DFT results

Formula; Symmetry; Theory; Theoretical band gap Eg [eV]
Li12Bi3Sb (lithium bismuth antimonide); Pm-3m; HSE06@PBE; 0.83
Hf4CO3; P4/mmm; mBEEF; 0.00